First-principles data

| compound | system | theory | remark | result |
|---|---|---|---|---|
| amorphous In-Ga-O with In:Ga = 1:2 | O atom (of a hydroxyl; neighbours Ga at 1.98 Å (which has 5 O), In at 2.16 Å (6 O), In at 2.51 Å (7 O); H at 1.002 Å; 1.0 Å from the defect) at interstitial H (charge +1; as a hydroxyl; nearest metals Ga at 2.3 Å, Ga at 2.4 Å, In at 2.5 Å, Ga at 3.0 Å and In at 3.0 Å), broadened by 1 eV, energy scale aligned to the experimental peak of ZnO | r2SCAN with half a core hole | not checked against measurements; a learned potential made the glass | O K-edge XANES peak cross-section (only peak) 1.28 Mb |
| amorphous In2O3 | O atom (neighbours In at 2.12 Å (which has 6 O), In at 2.15 Å (6 O), In at 2.21 Å (6 O)), defect-free, quenched sample 5, 1 eV broadening, energy scale calibrated to ZnO's measured peak | r2SCAN with half a core hole | not checked against measurements; a learned potential made the glass | σ_peak (O K-edge absorption, 1st of 2 peaks) 1.38 Mb; O K-edge XAS peak cross-section (peak 2 of 2) 0.88 Mb |
| amorphous In-Ga-Zn oxide (In:Ga:Zn = 2:3:1) | O atom (neighbours Ga at 1.84 Å (which has 4 O), Ga at 1.97 Å (4 O), In at 2.20 Å (5 O), In at 2.29 Å (6 O)), defect-free, quenched sample 6, 1 eV broadening, energy scale calibrated to ZnO's measured peak | LAK with a full core hole on r2SCAN geometries | not checked against measurements; a learned potential made the glass | σ_peak (O K-edge absorption, 1st of 3 peaks) 1.21 Mb; O K-edge XAS peak cross-section (peak 2 of 3) 1.17 Mb; oxygen K-edge X-ray absorption cross section at peak 3 of 3 0.40 Mb |
| amorphous InGaZnO4 of low density (5.53 g/cm³) | O atom (neighbours Ga at 1.88 Å (which has 4 O), In at 2.04 Å (4 O), In at 2.07 Å (5 O); 2.35 Å from the defect) at an O vacancy (charge +2; the missing O was bonded to 2 In and 1 Ga; nearest metals In at 2.1 Å, In at 2.5 Å, Ga at 2.6 Å, Ga at 3.2 Å and Zn at 3.6 Å), 1 eV broadening, energy scale calibrated to ZnO's measured peak | LAK with a full core hole on r2SCAN geometries | not checked against measurements; a learned potential made the glass; includes a lasting rearrangement of the glass | σ_peak (O K-edge absorption, 1st of 5 peaks) 0.94 Mb; O K-edge XAS peak cross-section (peak 2 of 5) 1.05 Mb; oxygen K-edge X-ray absorption cross section at peak 3 of 5 0.62 Mb; photoabsorption cross-section σ at O K-edge peak 4 of 5 0.51 Mb; photoabsorption cross-section σ at O K-edge peak 5 of 5 0.43 Mb |